Simulation summary

Ge2S3Te, sheet, -1.6% biaxial strain in its plane / PET-OMAD-S (machine-learned potential) / E(ε) − E(0) 5.953 meV/atom / average in-plane stress (tensile positive) -1.779 N/m
trigonal TiTa₃C₂Si₂ (space group P3m1) / DFT-PBEsol / elastic constant C33 337.0 GPa / elastic constant C44 188.3 GPa / ν_VRH 0.301 / longitudinal wave velocity of the polycrystalline aggregate 5.787 km s⁻¹ / S-wave velocity of the polycrystalline material 3.087 km s⁻¹ / Debye temperature from elastic constants 433.7 K
cubic In₄Pt₃Pd (space group Im3̄m), +0.75% uniaxial strain parallel to [110] / HISS+SOC / electronic density of states near the Fermi level (within about 0.2 eV) 0.279 states/eV per atom / E(ε) − E(0) 0.214 meV/atom / uniaxial stress (+ tensile, − compressive) 0.144 GPa
tetragonal Zn₅AgIr₂ (space group I4/mmm), -0.5% uniaxial strain parallel to [100] / MS0 / calculated electronic band gap 0.00 eV